According to PBEsol, B3NAs2 (space group P3m1) has an electronic density of states near the Fermi level (within about 0.4 eV) of 0.045 states/eV per atom.
At the HSE06 level, Lu2AsTe (space group P3m1) shows an electronic density of states near the Fermi level (within about 0.4 eV) of 0.337 states/eV per atom.
At the HSE06 level, Mo2Zr2S5Te3 (space group P3m1) (in the unit cell of Mo2W2S5Te3) shows an electronic density of states near the Fermi level (within about 0.4 eV) of 0.237 states/eV per atom, a spin polarisation of the electronic states near the Fermi level of 23.52 % and a largest atomic spin magnetic moment of 0.359 μ_B.
At the optPBE-vdW level, Nb2Ni (space group Cmmm) (Amm2 ordered phase) shows an electronic density of states near the Fermi level (within about 0.4 eV) of 1.158 states/eV per atom and an E − E(Fmmm ordering) of 88.85 meV atom⁻¹.
According to PBEsol, SrMnSn3 (space group Pm-3m) (in the unit cell of SrMnGa3) has an electronic density of states near the Fermi level (within about 0.4 eV) of 0.571 states/eV per atom, a spin polarisation of the electronic states near the Fermi level of 4.98 % and a largest atomic spin magnetic moment of 1.232 μ_B.
At the HSE06+D3(BJ) level, C14H8CuAs6O2 (space group P-1) (at 3 gigapascals) shows an electronic density of states near the Fermi level (within about 0.4 eV) of 0.072 states/eV per atom.
According to r²SCAN, Nb4CuTe8 (space group F-43m) (in the unit cell of V4CuTe8) has an electronic density of states near the Fermi level (within about 0.4 eV) of 0.760 states/eV per atom, a Hill shear modulus of 26.39 GPa, a Hill-averaged Young's modulus of 71.08 GPa, an elastic stiffness coefficient c11 of 109.7 GPa, an elastic stiffness coefficient c12 of 60.94 GPa and an elastic stiffness coefficient c44 of 27.82 GPa.
At the WC level, Cu2CdGeS2Te2 (space group Ama2) (+1.6% biaxial strain in the (100) plane) shows an electronic density of states near the Fermi level (within about 0.4 eV) of 0.170 states/eV per atom.
At the LDA level, TaW3Se8 (space group P-6m2) (+2% strain applied along the [11-20] axis) shows an electronic density of states near the Fermi level (within about 0.4 eV) of 0.201 states/eV per atom.
At the r²SCAN level, MgAgZn2Se4 (space group C2) shows an electronic density of states near the Fermi level (within about 0.4 eV) of 0.572 states/eV per atom and an E − E(I-42m ordering) of -1.411 meV atom⁻¹.
According to PBEsol, TiV2CrN4 (space group Imma) (Imma order with 46% unlike pairs) has an electronic density of states near the Fermi level (within about 0.4 eV) of 0.683 states/eV per atom, a spin polarisation of the electronic states near the Fermi level of 21.14 %, a largest atomic spin magnetic moment of 2.010 μ_B and an E − E(P2/m ordering) of 0.480 meV atom⁻¹.
At the r²SCAN level, NbCo2 (space group P63/mmc) ((10-10)-plane biaxial strain: -1.5%) shows an electronic density of states near the Fermi level (within about 0.4 eV) of 1.150 states/eV per atom, a spin polarisation of the electronic states near the Fermi level of -18.73 % and a largest atomic spin magnetic moment of 1.811 μ_B.
At the r²SCAN level, Mo11Cr (space group Cmmm) (on the lattice of V11Cr) shows an electronic density of states near the Fermi level (within about 0.4 eV) of 0.573 states/eV per atom.
According to r²SCAN, Y6As2Sb3Bi (space group C2/m) (-1% biaxial strain in the (001) plane) has an electronic density of states near the Fermi level (within about 0.4 eV) of 0.117 states/eV per atom, an E(ε) − E(0) of 2.392 meV atom⁻¹ and an average in-plane stress (tensile positive) of -1.322 GPa.
At the PBEsol level, tetragonal Mo5Si3 (+0.75% strain applied along the [110] axis) shows an electronic density of states near the Fermi level (within about 0.4 eV) of 0.652 states/eV per atom, an E(ε) − E(0) of 0.874 meV atom⁻¹ and a σ_uniaxial (tensile > 0) of 2.757 GPa.
At the LDA (VWN) level, TaWSSe3 (space group P-3m1) (at 8 GPa) shows an electronic density of states near the Fermi level (within about 0.4 eV) of 0.357 states/eV per atom.
According to mBEEF, Co6NiGe2Si2 (space group P3m1) has an electronic density of states near the Fermi level (within about 0.4 eV) of 0.570 states/eV per atom, a spin polarisation of the electronic states near the Fermi level of -24.70 % and a largest atomic spin magnetic moment of 1.871 μ_B.
At the PBEsol level, spinel NiCo2S4 ((001)-plane biaxial strain: -1%) shows an electronic density of states near the Fermi level (within about 0.4 eV) of 0.516 states/eV per atom, an E(ε) − E(0) of 2.358 meV atom⁻¹ and an average in-plane stress (tensile positive) of -2.620 GPa.
At the PBEsol level, W2Mo2NbCrC6 (space group Cm) ((001)-plane biaxial strain: -2.4%) shows an electronic density of states near the Fermi level (within about 0.4 eV) of 0.340 states/eV per atom, an E(ε) − E(0) of 29.22 meV atom⁻¹ and an average in-plane stress (tensile positive) of -20.18 GPa.
According to HSE06, MgSiB4 (space group Cmmm) has an electronic density of states near the Fermi level (within about 0.4 eV) of 0.121 states/eV per atom.
At the optB88-vdW level, NbGe2 (space group Pnma) shows an electronic density of states near the Fermi level (within about 0.4 eV) of 0.578 states/eV per atom.
According to r²SCAN, NbPd3Ge2 (space group P63/mmc) has an electronic density of states near the Fermi level (within about 0.4 eV) of 0.667 states/eV per atom.
According to HSE06, BaYSi4 (space group P6/mmm) has an electronic density of states near the Fermi level (within about 0.4 eV) of 0.363 states/eV per atom.
At the OFR2 level, YC12 (space group Fm-3m) (in the unit cell of YB12) shows an electronic density of states near the Fermi level (within about 0.4 eV) of 0.350 states/eV per atom.